{"compound": "wurtzite GaN", "space_group": "P63mc", "system": "Be on Ga's site next to Fe on Ga's site, in its lowest form at each charge", "method": "HSE06", "remark": "it may have changed its form; not checked against measurements", "formation enthalpy change ΔH_f of the defect (q = +1, E_F = E_VBM) at +1.5% hydrostatic volumetric strain [meV]": 80}
{"compound": "wurtzite aluminum nitride", "space_group": "P63mc, no. 186", "system": "defect pair of substitutional Zr on the Al site and a native N interstitial, charge-state-specific ground-state geometry", "method": "HSE06", "remark": "not checked against measurements", "formation enthalpy change ΔH_f of the defect (q = +1, E_F = E_VBM) at +1.5% hydrostatic volumetric strain [meV]": -355, "E_form(ε_biax = +2%) − E_form(ε_biax = 0), (001) plane, q = +1, E_F = E_V [meV]": -759, "change in defect formation energy at -1% strain under uniaxial stress along [100] for charge state +1, most favorable orientation, Fermi level at the VBM [meV]": 62, "change in defect formation energy at +1% strain under uniaxial stress along [100] for charge state +1, most favorable orientation, Fermi level at the VBM [meV]": -176}
{"compound": "Cu2O", "space_group": "Pn-3m", "system": "Na on Cu's site next to interstitial H, in its lowest form at each charge", "method": "HSE06", "remark": "not checked against measurements", "formation enthalpy change ΔH_f of the defect (q = +1, E_F = E_VBM) at +1.5% hydrostatic volumetric strain [meV]": -125, "change in defect formation energy at -2% biaxial strain in the (001) plane, most favorable orientation, charge state +1, Fermi level at the VBM [meV]": 57, "change in defect formation energy at +2% biaxial strain in the (001) plane, most favorable orientation, charge state +1, Fermi level at the VBM [meV]": -19, "change in defect formation energy at -1% strain under uniaxial stress along [110] for charge state +1, most favorable orientation, Fermi level at the VBM [meV]": 20, "change in defect formation energy at +1% strain under uniaxial stress along [110] for charge state +1, most favorable orientation, Fermi level at the VBM [meV]": -22}